DFT results

PtNiSi2 in #4, biaxially strained by +3% in the (001) plane, cell otherwise fixed | CHGNet 0.3.0 (machine-learned potential) | strain energy per atom: 18.52 meV atom⁻¹ | average in-plane normal stress (+ tensile, − compressive): 6.556 GPa
MnZnS2 in P-3m1 | DFT (PBE) (remark: not the ground state; doubtful: so small a gap may close between the k-points) | theoretical band gap: 0.08 eV
KRbMn2F6 in #225, +0.75% (001) biaxial strain | DFT (PBEsol) | theoretical band gap: 2.61 eV
Li8SeS3 in #221 | HSE06@PBE | theoretical band gap: 3.99 eV